DFT results

When B19 TiPd in No. 51 (under biaxial strain of +2.4% in the (100) plane, other dimensions fixed) is calculated with HSE12, the computed band gap is 0.00 eV.
When Ge2BiSbSe5 in No. 160 is calculated with HSE, the computed band gap is 0.20 eV.
We ran DFT-LDA on LiAlC2O6 in R-3 and found that its computed band gap is 4.46 eV.
We ran HSE on Nb4CuAg in No. 99 and found that its computed band gap is 0.00 eV.
When Ca2Mn2Rh2As3P in No. 5 is calculated with r²SCAN, the computed band gap is 0.00 eV.
We ran r²SCAN on TiTaNbAl9 in No. 42 and found that its computed band gap is 0.00 eV.
We ran evGW0@PBEsol on Li2SiS3 in No. 36 (6 GPa) and found that its computed band gap is 4.88 eV.
When NaMg2AlTe4 in No. 121 is calculated with HSE12s, the computed band gap is 3.05 eV.
We ran HSE on BaCaIrGa in No. 160 and found that its computed band gap is 0.00 eV.
We ran HSE on Cs2KYCl6 in Fm-3m (on the lattice of Cs2KScCl6) and found that its computed band gap is 6.69 eV.
When V2MoCr in No. 225 is calculated with r²SCAN, the computed band gap is 0.00 eV.
When SrCaMgS3 in C2/c (on the lattice of SrCaMgSe3) is calculated with CAM-B3LYP, the computed band gap is 6.21 eV.
We ran r2SCAN+rVV10 on TiW3S6Te2 in No. 156 and found that its computed band gap is 0.00 eV.
When fcc Cu ([001]–[110] shear strain: +3.6%) is calculated with rSCAN, the computed band gap is 0.00 eV. In the lab, unstrained Cu (Fm-3m) shows a band gap of 0 eV (a metal, no gap).
We ran HSE on WCuAl in No. 74 (using the TaCuAl cell parameters) and found that its computed band gap is 0.00 eV.
We ran HSE on RhBiS in No. 198 and found that its computed band gap is 0.93 eV.
When SrMgSb in No. 139 (8 GPa) is calculated with r²SCAN, the computed band gap is 0.00 eV.
We ran HSE on zinc blende BeS (under biaxial strain of -1% in the (111) plane) and found that its computed band gap is 4.09 eV. As measured, unstrained BeS (F-43m) has a band gap of 5.5 eV.
We ran HSE on HfPtS2Se2 in C2/m and found that its computed band gap is 0.94 eV.
We ran HSE on ordered ScP0.5Sb0.5 in No. 123 and found that its computed band gap is 0.00 eV.
When NbNi2Cu in No. 139 is calculated with DFT-LDA, the computed band gap is 0.00 eV.
When In5AsSb4 in I-4m2 (on the lattice of Ga5AsSb4) is calculated with HSE, the computed band gap is 1.10 eV.
When ordered Si0.5Ge0.5 in No. 44 is calculated with SCAN, the computed band gap is 0.21 eV. In the lab, Si0.5Ge0.5 (alloy, amorphous) shows an optical gap of 1.45 eV (film, hydrogenated a-Si,Ge:H, about 50 at.% Ge, glow discharge, Tauc plot).
We ran GW (G₀W₀@HSE06) on CaGa2TiO6 in No. 146 and found that its computed band gap is 5.80 eV.
When BiBr3 in No. 12 (under biaxial strain of +0.5% in the (001) plane) is calculated with optB86b-vdW, the computed band gap is 2.65 eV.
We ran r²SCAN on MgSn3O4 in Amm2 and found that its computed band gap is 1.09 eV.
When In4Al2AsBi5 in P3m1 is calculated with GGA-PBEsol, the computed band gap is 0.00 eV.
When Hf2Cu2Si2AsP in No. 99 is calculated with HISS+SOC, the computed band gap is 0.00 eV.
When Li2GeSe2Te in No. 44 is calculated with HSE, the computed band gap is 1.84 eV.
We ran mTASK on wurtzite ZnS (uniaxial strain ∥ [11-20]: -2.4%, transverse dimensions constant) and found that its computed band gap is 4.21 eV. Experimentally, unstrained ZnS (2H, P63mc) has a band gap of 3.91 eV (2 K, gap at Gamma).
We ran optB88-vdW on TiNbNi2Zn2 in No. 164 (-2% [1-100] uniaxial strain) and found that its computed band gap is 0.00 eV.
When MgZn4Se4Te in No. 44 (using the CdZn4Se4Te cell parameters) is calculated with HSE, the computed band gap is 2.00 eV.